DFT results

At the r²SCAN level, orthorhombic Y$_2$PdPt (space group #31) shows an average partial charge on yttrium by Bader partitioning of 1.69 e, an average partial charge on palladium by Bader partitioning of -1.46 e and an average partial charge on platinum by Bader partitioning of -1.93 e.
At the r2SCAN+rVV10 level, orthorhombic SrCaMgSbAs (space group #36) shows an average partial charge on strontium by Bader partitioning of 1.44 e, an average partial charge on calcium by Bader partitioning of 1.38 e, an average partial charge on magnesium by Bader partitioning of 1.54 e, an average partial charge on antimony by Bader partitioning of -2.17 e and an average partial charge on arsenic by Bader partitioning of -2.18 e.
At the r2SCAN+U+rVV10 level, Tl3CoCl6 (space group Cmc21) shows an average partial charge on thallium by Bader partitioning of 0.84 e, an average partial charge on cobalt by Bader partitioning of 1.23 e and an average partial charge on chlorine by Bader partitioning of -0.63 e.
According to r²SCAN, orthorhombic Ti$_3$V$_3$Au$_2$ (space group #25) has an average partial charge on titanium by Bader partitioning of 1.02 e, an average partial charge on vanadium by Bader partitioning of 0.49 e and an average partial charge on gold by Bader partitioning of -2.26 e.
At the r²SCAN level, orthorhombic Ta$_2$Ru$_3$Pt$_3$ (space group #47) shows an average partial charge on tantalum by Bader partitioning of 1.64 e, an average partial charge on ruthenium by Bader partitioning of -0.25 e and an average partial charge on platinum by Bader partitioning of -0.85 e.
According to r2SCAN+rVV10, monoclinic C$_{14}$H$_{12}$BClN$_2$O$_2$ (space group #12) has an average partial charge on carbon by Bader partitioning of 0.11 e, an average partial charge on hydrogen by Bader partitioning of 0.17 e, an average partial charge on boron by Bader partitioning of 2.30 e, an average partial charge on oxygen by Bader partitioning of -1.47 e, an average partial charge on nitrogen by Bader partitioning of -1.32 e and an average partial charge on chlorine by Bader partitioning of -0.27 e.
At the r²SCAN level, hexagonal ZrNb$_2$ (space group #194) shows an average partial charge on zirconium by Bader partitioning of 1.13 e and an average partial charge on niobium by Bader partitioning of -0.57 e.
At the r²SCAN level, monoclinic La$_2$NiAg$_2$ (space group #12) shows an average partial charge on lanthanum by Bader partitioning of 1.36 e, an average partial charge on nickel by Bader partitioning of -0.81 e and an average partial charge on silver by Bader partitioning of -0.95 e.
At the r²SCAN level, rhombohedral Zr$_3$Ru$_4$Sn (space group #166) shows an average partial charge on zirconium by Bader partitioning of 1.62 e, an average partial charge on ruthenium by Bader partitioning of -1.26 e and an average partial charge on tin by Bader partitioning of 0.21 e.
At the r²SCAN level, monoclinic Ce$_2$MgN$_2$Se$_2$ (space group #12) shows an average partial charge on cerium by Bader partitioning of 2.00 e, an average partial charge on magnesium by Bader partitioning of 1.70 e, an average partial charge on nitrogen by Bader partitioning of -1.55 e and an average partial charge on selenium by Bader partitioning of -1.29 e.
According to r²SCAN, Sr2RhZn3Ge4 (space group P-4m2) has an average partial charge on strontium by Bader partitioning of 1.38 e, an average partial charge on rhodium by Bader partitioning of -0.72 e, an average partial charge on zinc by Bader partitioning of 0.03 e and an average partial charge on germanium by Bader partitioning of -0.53 e.
According to r²SCAN, monoclinic Ca$_4$Al$_2$Si$_2$O$_{11}$ (space group #5) has an average partial charge on calcium by Bader partitioning of 1.61 e, an average partial charge on aluminum by Bader partitioning of 2.60 e, an average partial charge on silicon by Bader partitioning of 3.31 e and an average partial charge on oxygen by Bader partitioning of -1.66 e.